Calculated properties

* scission of surface-bound SiHN(CH₃)₂ into surface-bound N(CH₃)₂ and SiH on the Co/Si termination of CoSi(100): RPBE//rev-vdW-DF2 transition-state energy relative to the adsorbed reactant 0.84 eV
* HfO2/SiO2 on Si(001) (model 2), Si atom (bonded to 4 O at 1.60 to 1.64 Å; 2.1 Å into the amorphous SiO2 from the SiO2/HfO2 interface nearest the channel's lower face) in a stack: DFT-HSE06 (remark: one small model of the interface) ground-state Si partial charge from intrinsic atomic orbitals 1.82 e
* bare W(110), C atom (in C2H6Al; bonded to 3 H and Al, and to W of the surface) of reacted AlMe2Cl (split into C2H6Al (on W) and Cl (on W)), coverage 0.88 per nm²: RPBE ΔSCF on r2SCAN+rVV10 geometries (remark: its lab check passed, but had no case like this; other products may be lower) C 1s XPS peak position on a Fermi-referenced binding-energy scale calibrated with one measured line 283.46 eV
* a-InGaO (In:Ga = 1:1), In atom (bonded to 6 O at 2.05 to 2.25 Å), defect-free, quenched sample 1: HSE06 on r2SCAN geometries (remark: such values missed their lab check, which had only other elements; a learned potential made the glass) ¹¹⁵In nuclear quadrupole coupling constant (C_Q) -266 MHz
* hexagonal lanthanum oxide [P3̄m1, #164], zirconium hopping between interstitial positions, path: the lowest for long-range travel within one plane, charge +4: DFT-r2SCAN (remark: not checked against measurements) barrier height for migration 1.25 eV, migration volume ΔVm = ∂Em/∂P 5.8 Å³, rate of change of the diffusion barrier with equibiaxial tensile strain in the (001) plane -62 meV/%, min. dE_m/dε over orientations (uniaxial stress ∥ [100], tensile ε > 0) -47 meV/%, (∂Em/∂ε)_max over orientations, uniaxial stress along [100], tension positive 12 meV/%
* a-InGaZnO₄, O atom (bonded to 1 Ga and 3 Zn; to 1 Ga and 2 Zn without the defect; 3.81 Å from the defect) at an O vacancy (charge 0; the missing O was bonded to 1 In, 1 Ga and 2 Zn; nearest metals Ga at 1.7 Å, Zn at 1.8 Å, Zn at 2.3 Å, In at 2.4 Å and Zn at 3.2 Å): DFT-r2SCAN (remark: such values missed their lab check; a learned potential made the glass) oxygen-17 quadrupolar coupling C_Q -2.63 MHz, quadrupole asymmetry parameter η 0.72
* dissociation step *N₂ → 2 *N on the (110) facet of CoSi₂ terminated by both Co and Si: RPBE//rev-vdW-DF2 (remark: a much lower path may exist) transition-state energy relative to the adsorbed reactant 2.30 eV, ETS − E(gas-phase reactant) 2.00 eV
* the reaction Ru(C2H5)Cp(CO)2* + O* → Ru(cyclo[CCHCHCHCH])(C2H5)(CO)2* + OH* on Ru(0001) precovered with 7.5 O per nm², 1.59 nm² cell: harmonic transition-state theory on RPBE//rev-vdW-DF2 (remark: an adsorbed state may be short-lived; a lower minimum lies just before the saddle; may be too fast, as any rise to the separated fragments isn't counted) log10 of the forward rate constant in site⁻¹ s⁻¹ at 200 °C and unit coverages 8.9, log10 of the forward rate constant in site⁻¹ s⁻¹ at 300 °C and unit coverages 9.7, log10 of the forward rate constant in site⁻¹ s⁻¹ at 400 °C and unit coverages 10.2